{"compound": "O₅SSr₂", "space_group": "C2/m", "method": "DFT-r2SCAN", "volume [Å³ per atom]": 15.4}
{"compound": "In2GaCl3", "space_group": "P-1", "method": "r2SCAN+rVV10", "electrons per atom (filled shells, Cl 3p)": 5.4, "band centre from the valence band top (filled shells, Cl 3p) [eV]": -3.98}
{"compound": "Cl₆KLi₂Sc", "space_group": "R3", "method": "DFT-r2SCAN", "energy of formation [eV per atom]": -2.24}
{"compound": "HfTi3Sb2", "space_group": "I4mm", "method": "DFT-r2SCAN", "shear modulus [GPa]": 37.6, "Young's modulus [GPa]": 102, "Poisson ratio": 0.36, "density [g/cm³]": 8.01, "hydrostatic bulk modulus [GPa]": 121, "universal anisotropy index": 2.1}
{"compound": "Ba₂Cu₃O₇Sm", "space_group": "Pmmm", "method": "DFT-r2SCAN", "states at the Fermi level [per eV per atom]": 0.21}
{"compound": "CaO₃Sn", "space_group": "I4/mcm", "method": "DFT-r2SCAN", "electron mass (in the ab plane) [m_e]": 0.34, "electron mass (along c) [m_e]": 0.32}
{"compound": "Ag5In2F12", "space_group": "C2/m", "method": "DFT-r2SCAN", "field gradient Vzz (In) [×10²¹ V/m²]": -8.23, "field gradient's asymmetry (In)": 0.27, "quadrupole coupling size (In) [MHz]": 154, "highest NQR line (In) [MHz]": 25.4}
{"compound": "La₂NiSi", "space_group": "R3m", "method": "DFT-r2SCAN", "mean interband ε2 from 800 to 2500 nm": 26}
{"compound": "AuIn₂Pt₂", "space_group": "P4/mbm", "method": "DFT-r2SCAN", "permittivity at 633 nm (ε1)": -6.8, "permittivity at 633 nm (ε2)": 14}
{"compound": "Cs₂NaS₄Sb", "space_group": "Fddd", "method": "r2SCAN+rVV10", "mean Bader basin volume (Cs) [Å³]": 42.4, "mean Bader basin volume (Na) [Å³]": 9.4, "mean Bader basin volume (Sb) [Å³]": 18.9, "mean Bader basin volume (S) [Å³]": 39.6}
{"compound": "Rb8HBr3Cl4", "space_group": "R-3m", "method": "DFT-HSE06", "calculated band gap with spin-orbit coupling [eV]": 4.25}
{"compound": "Ca₂PaSb₄Y", "space_group": "P2/m", "method": "r2SCAN shifted to the HSE06 gap + spin-orbit coupling", "refractive index at 589 nm (nearly perpendicular to the bc plane)": 3.19, "refractive index at 589 nm (along b)": 3.42, "refractive index at 589 nm (at 8° from c)": 3.19}
{"compound": "CaCeO2Te", "space_group": "I4mm", "method": "DFT-HSE06", "calculated band gap [eV]": 1.09}
{"compound": "NbRuTe₄", "space_group": "Pmn2₁", "method": "r2SCAN+rVV10", "states at Fermi level with spin-orbit coupling [per eV per atom]": 0.43}
{"compound": "Cs2Au2Se3", "space_group": "C2/c", "method": "r2SCAN+rVV10", "mean Bader charge (Cs) [e]": 0.80, "mean Bader charge (Au) [e]": -0.14, "mean Bader charge (Se) [e]": -0.44}
{"compound": "P₂Ru₃", "space_group": "P3̄m1", "method": "DFT-r2SCAN", "interband ε2 (0.5 eV)": 62, "interband ε2 (0.75 eV)": 30, "interband ε2 (1 eV)": 17, "interband ε2 (1.25 eV)": 12, "interband ε2 (1.5 eV)": 9.5, "interband ε2 (2 eV)": 16}
{"compound": "PdSi₃Zr", "space_group": "P2/m", "method": "DFT-r2SCAN", "absorption of a small sphere in water (400 to 700 nm) [μm²/μm³]": 12, "absorption of a small sphere in water (700 to 1350 nm) [μm²/μm³]": 4.5}
{"compound": "Ga-I", "method": "DFT-r2SCAN", "reflectance (450 nm) [%]": 78, "reflectance (550 nm) [%]": 65, "reflectance (633 nm) [%]": 64, "reflectance (650 nm) [%]": 64}
{"compound": "PPt₅Zr", "space_group": "P4/mmm", "method": "DFT-r2SCAN", "bulk modulus [GPa]": 229}
{"compound": "ordered InSe₀.₇₅S₀.₂₅", "space_group": "P6₃mc", "method": "r2SCAN+rVV10", "bulk over shear modulus": 1.84, "longitudinal sound speed [km/s]": 3.07, "transverse sound speed [km/s]": 1.72, "mean sound speed [km/s]": 1.92, "Debye temperature [K]": 186, "minimum lattice thermal conductivity [W/(m K)]": 0.39}
{"compound": "NiPt5Zn6", "space_group": "P2/m", "method": "DFT-r2SCAN", "nearest neighbours (Ni–Zn) [Å]": 2.60, "nearest neighbours (Pt–Zn) [Å]": 2.60}
{"compound": "Ca₂F₆Pd", "space_group": "P4₂/mnm", "method": "DFT-r2SCAN", "bulk modulus [GPa]": 76}
{"compound": "Ga₂In₃Sr₃", "space_group": "Cmcm", "method": "DFT-r2SCAN", "mean Bader charge (Sr) [e]": 1.32, "mean Bader charge (In) [e]": -0.78, "mean Bader charge (Ga) [e]": -0.81}
{"compound": "AgIn₅Sc₆", "space_group": "Cmmm", "method": "DFT-r2SCAN", "net moment [μB per atom]": 0.00}